First-principles data

ScMnNiRh [Pmmm] by PBEsol -> N(E) within ~0.4 eV of EF 0.497 states/eV per atom, degree of spin polarisation around EF -18.88 %, largest normal-mode wavenumber at the simulation cell's Brillouin-zone center 296.9 cm^-1, max. atomic spin moment ms 3.640 μB, mixing energy relative to ScMnRh2 and ScMnNi2 in the P4/mmm structure -7.115 meV/atom
TaNi2 [Fd-3m] by mBEEF -> N(E) within ~0.4 eV of EF 1.190 states/eV per atom
C16 NiZr2 by HSE06 -> N(E) within ~0.4 eV of EF 0.749 states/eV per atom
NbRu2Mn [Fm-3m] by PBEsol (remark: doubtful: the average over energy may be far from the value at the Fermi level itself, and can even change the other way) -> N(E) within ~0.4 eV of EF 0.707 states/eV per atom
TiCu2 [P6/mmm] by r2SCAN -> N(E) within ~0.4 eV of EF 0.668 states/eV per atom
Pb5SnS5Te [P3m1], -2% biaxial strain in the (11-20) plane by rMS-RPBEl -> N(E) within ~0.4 eV of EF 0.058 states/eV per atom
Pd4Se3S5 [P3m1] by r²SCAN+rVV10 -> N(E) within ~0.4 eV of EF 0.331 states/eV per atom
Be [P63/mmc] by WC -> N(E) within ~0.4 eV of EF 0.054 states/eV per atom
W2ZnO4 [Fd-3m] by rev-vdW-DF2 -> N(E) within ~0.4 eV of EF 0.397 states/eV per atom
LaGdCo6B4 [P6/mmm] by LDA+U -> N(E) within ~0.4 eV of EF 0.588 states/eV per atom, degree of spin polarisation around EF 2.68 %, max. atomic spin moment ms 6.904 μB, mixing energy relative to GdCo3B2 and LaCo3B2 in the P6/mmm structure 7.026 meV/atom
MgYPdSi2 [F222] by r2SCAN -> N(E) within ~0.4 eV of EF 0.224 states/eV per atom, largest normal-mode wavenumber at the simulation cell's Brillouin-zone center 479.2 cm^-1
Zr4HfGa [P4/mmm] by HISS -> N(E) within ~0.4 eV of EF 0.851 states/eV per atom
V2CP2 [C2/m] by r²SCAN+D3(BJ) -> N(E) within ~0.4 eV of EF 0.398 states/eV per atom, largest normal-mode wavenumber at the simulation cell's Brillouin-zone center 683.6 cm^-1
WCr2O8 [P-3m1] by rVV10 -> N(E) within ~0.4 eV of EF 0.337 states/eV per atom
PtPd4Bi [C2/m] by PBEsol -> N(E) within ~0.4 eV of EF 0.761 states/eV per atom
Pd2B [Pnnm] by r²SCAN+SOC -> N(E) within ~0.4 eV of EF 0.258 states/eV per atom